Simulation summary

Compound & Space group & Case & Theory & Remark & Result \\
\hline
Ni3Sn-type InNi$_3$ & - & nickel-site silver (AgNi), 8.33% Ag doping & GGA-PBEsol & doubtful & total magnetization of the cell 0.614 μB \\
MgRhZnZr & F$\bar{4}$3m, no. 216 & magnesium-site cadmium (CdMg), site fraction 1/8 & r²SCAN & - & energy of substitution 0.5 eV \\
SnVW & I4/mmm, no. 139 & (101) face, 9.4 Å slab & r²SCAN & - & surface energy σ 2.2 J/m^2 \\
Al$_3$Cd$_2$Ir$_2$Sn & Cm, no. 8 & - & SOGGA & - & N(E) within ~0.4 eV of E$_F$ 0.340 states/eV per atom; energy of mixing ΔE$_{mix}$ (reference states: CdIrSn$_2$ and CdIrAl$_2$, both in space group Cmcm) -9.946 meV atom⁻¹ \\